Computed values

We ran r2SCAN on rhombohedral NiRh₃B₃ (R3̄) and found that its mean interband ε″ (800–2500 nm) is 43. When Gd6IrCl10 (P-1) is calculated with r²SCAN+rVV10, the electron DOS mass m_de is 8.0 m_0, the N_c at 300 K is 5.7e+20 per cm³, the energy offset of the next same-spin conduction band is 0.39 eV, the effective mass of a hole (m*_h) is 3.2 m_0, the hole DOS mass m_dh is 3.5 m_0 and the N_V (300 K) is 1.6e+20 per cm³. We ran r2SCAN on monoclinic Ti₂CuGe₂ (C2/m) and found that its electronic density of states at the Fermi level N(E_F) is 0.54 per eV per atom. We ran r2SCAN on monoclinic Al₃BN₄ (Cm) and found that its average electron effective mass is 0.47 m_0. When KPuS2 (R-3m) is calculated with r²SCAN+rVV10, the saturation magnetization is 0.54 T. We ran r2SCAN on orthorhombic Rh₃PdGa₂ (Pmc2₁) and found that its orbital-resolved DOS at E_F for Rh 4d (eV⁻¹ per Rh atom) is 0.99, its orbital-resolved DOS at E_F for Pd 4d (eV⁻¹ per Pd atom) is 0.41, its orbital-resolved DOS at E_F for Ga 4s (eV⁻¹ per Ga atom) is 0.030 and its orbital-resolved DOS at E_F for Ga 4p (eV⁻¹ per Ga atom) is 0.15. We ran r²SCAN+U shifted to the HSE06 gap on monoclinic BaNiFeF₇ (Cc) and found that its refractive index (589 nm, nearly ⊥ ab plane) is 1.59, its refractive index along the b axis at 589 nm is 1.61 and its refractive index at 589 nm for light polarized at 10° to a is 1.63. When β-V₄As₃ is calculated with r2SCAN, the largest sphere-integrated spin magnetic moment is 1.68 μB. We ran HSE06 on trigonal LiAcBe₂H₈ (P3̄) and found that its calculated energy band gap is 4.8 eV. We ran r2SCAN on hexagonal Mg₂Ni₃Si (P6₃/mmc) and found that its NN Ni–Si separation is 2.34 Å and its NN Mg–Ni separation is 2.70 Å. When NdCuSi (P63/mmc) is calculated with r2SCAN, the average net Bader charge per Nd atom is 1.58 e, the average net Bader charge per Cu atom is -0.55 e and the average net Bader charge per Si atom is -1.03 e. When Sr2RuRhSi2 (P-4m2) is calculated with r2SCAN, the worst-axis ρ_0λ is 28.1 ×10⁻¹⁶ Ω m² and the transport spin polarization is 51 %. We ran r2SCAN on cubic Li₂AuSb (F4̄3m) and found that its NN Li–Au separation is 2.84 Å, its Li–Li nearest-neighbor distance is 2.84 Å and its NN Li–Sb separation is 2.84 Å. We ran r2SCAN on tetragonal La₂Pt₄CuAs₃ (P4̄m2) and found that its Im ε_inter at ħω = 0.5 eV is 61, its Im ε_inter at ħω = 0.75 eV is 29, its Im ε_inter at ħω = 1 eV is 16, its Im ε_inter at ħω = 1.25 eV is 17, its Im ε_inter at ħω = 1.5 eV is 15 and its Im ε_inter at ħω = 2 eV is 16. When monoclinic Zn₃GaAl (C2/m) is calculated with r2SCAN, the mean Bader basin volume V_Bader of Zn is 16.6 Å³, the mean Bader basin volume V_Bader of Ga is 18.2 Å³ and the mean Bader basin volume V_Bader of Al is 14.4 Å³. When tetragonal K₂CaCdSb₂ (P4̄m2) is calculated with r²SCAN+rVV10, the K 3p orbital occupancy per atom is 6.0, the band center ε_3p − E_VBM of occupied K states is -14.38 eV, the Cd 4d orbital occupancy per atom is 10, the band center ε_4d − E_VBM of occupied Cd states is -8.37 eV, the Sb 5s orbital occupancy per atom is 1.8 and the band center ε_5s − E_VBM of occupied Sb states is -8.05 eV. We ran r²SCAN+U on AgMn(SO4)2 (C2/m) and found that its atomic volume is 13 Å^3/atom. We ran r²SCAN+rVV10 on rhombohedral Ba₈AsP₃Cl₄ (R3̄m) and found that its NN Ba–P separation is 3.17 Å, its NN Ba–As separation is 3.21 Å and its NN Ba–Cl separation is 3.35 Å. We ran r²SCAN+U+rVV10 on trigonal CeVI₆ (P3̄1m) and found that its N_V (300 K) is 2.4e+20 per cm³, its valence-band separation E_v1 − E_v2 within the VBM spin channel is 0.01 eV and its energy spacing ΔE between the α- and β-spin valence-band tops is 0.18 eV. When Sc4In3Ga (P4/mmm) is calculated with r2SCAN (remark: metallic, and in good metals electrons carry most of the heat), the K/μ is 1.82, the longitudinal wave speed c_L is 4.72 km s⁻¹, the sound velocity v_T (shear mode) is 2.66 km s⁻¹, the average sound velocity is 2.96 km s⁻¹, the Θ_D is 318 K and the amorphous limit of the lattice thermal conductivity is 0.73 W/(m K). We ran r2SCAN on monoclinic La₂Cu₂Ge (C2/m) and found that its C46 is -1.7 GPa. We ran r²SCAN+rVV10 on TaIrSe4 (Pmn21) and found that its average net Bader charge per Ir atom is 0.07 e, its average net Bader charge per Ta atom is 1.86 e and its average net Bader charge per Se atom is -0.48 e. When monoclinic NaLaP₄O₁₂ (P2₁/c) is calculated with r²SCAN shifted to the HSE06 gap, the refractive index n (λ → ∞) is 1.58, the high-frequency dielectric constant ε_∞ is 2.50, the n(589 nm) is 1.59, the zero-frequency electronic birefringence Δn(0) is 0.032, the birefringence (λ = 589 nm) is 0.034 and the constringence is 81. We ran r²SCAN+rVV10 on AgBrF5 (P-1) and found that its average electron effective mass is 1.50 m_0. We ran r2SCAN on Pt12Si5 (I4/m) and found that its orbital-resolved DOS at E_F for Pt 5d (eV⁻¹ per Pt atom) is 0.32 and its orbital-resolved DOS at E_F for Si 3p (eV⁻¹ per Si atom) is 0.23. We ran HSE06 on monoclinic Rb₂Ac₂PaS₆ (C2/m) and found that its calculated energy band gap is 2.2 eV. When cubic ErTmF₆ (Fm3̄m) is calculated with r2SCAN (remark: 4f levels left out), the E_hull is 99 meV atom⁻¹ and the mass per unit volume is 4.78 g/cm³. We ran r2SCAN on monoclinic V₅Pt (C2/m) and found that its formation energy is -0.3 eV atom⁻¹. When Y4PdCu3 (Pmm2) is calculated with r2SCAN, the lightness in the CIE L*a*b* color space is 79, the CIELAB red-green coordinate a* is 1, the color parameter b* is 11 and the chroma in the CIE L*a*b* colour space is 12. When cubic ScZrRhPd (F4̄3m) is calculated with r2SCAN, the reflectance at 450 nm is 29 %, the reflectance at 550 nm is 42 %, the reflectance at 633 nm is 53 % and the reflectance at 650 nm is 57 %. We ran r2SCAN on monoclinic RbNbO(P₂O₇) (P2₁/c) and found that its C46 is 1.7 GPa. We ran r2SCAN on Ag3Au2Bi2 (C2/m) and found that its lightness in the CIE L*a*b* color space is 85, its CIELAB red-green coordinate a* is 0.00, its color parameter b* is 3 and its chroma in the CIE L*a*b* colour space is 3.